Simulation summary

Q: What does HISS give for a near-interface Si dangling bond with three C neighbours in SiO2 on the polar 4H-SiC surfaces (0.8 Å into the 4H-SiC from interface 1, the Si face, (0001), of 4H-SiC against SiO2, total charge -1, reaction: Si-H + H in a bond of the channel → bare Si + H2) (remark: one path at one site in one model; the bonds that change differ from those named; an end point may not be fully relaxed; the path dips below its end; the same calculation in HSE06 missed its lab check)?
A: The energy of the final state relative to the neutral dangling bond alone, H2 in the gas and an electron at the conduction edge of 4H-SiC is -0.08 eV.